| compound | case | theory | remark | initial-state O 1s core-level binding energy shift relative to the O average in the defect-free film [eV] | initial-state O 1s core-level shift (CLS) from the same atom's binding energy in the pristine structure [eV] |
|---|---|---|---|---|---|
| a-InGaO (In:Ga = 2:1) | O atom (bonded to 2 In and 1 Ga; 3.57 Å from the defect) at interstitial H (charge +1; as a hydroxyl; nearest metals Ga at 2.4 Å, In at 2.4 Å, Ga at 2.6 Å, Ga at 2.6 Å and In at 2.8 Å) | r2SCAN | not checked against measurements; a learned potential made the glass; includes a lasting rearrangement of the glass; without the cell's charged background, about 0.2 eV higher per unit of positive charge; with the core hole its sign may differ | -0.31 | 0.07 |
| In-Ga-Zn oxide (amorphous, 4:2:3 metal atomic ratio) | O atom (bonded to 1 In and 2 Zn; 3.91 Å from the defect) at an O vacancy holding one H (charge +1; as H on metal; the missing O was bonded to 2 In and 2 Zn; nearest metals In at 2.0 Å, Zn at 2.2 Å, In at 2.3 Å, Zn at 2.6 Å and In at 3.4 Å) | r2SCAN | not checked against measurements; a learned potential made the glass; without the cell's charged background, about 0.2 eV higher per unit of positive charge; with the core hole its sign may differ | -0.30 | 0.04 |